Computed values

## beta-Si3N4 (P63/m), started as P63
PBE+D3(BJ) results
remark: doubtful: it includes the strain energy of another functional's geometry
energy relative to the P31c structure: -4.01 meV/atom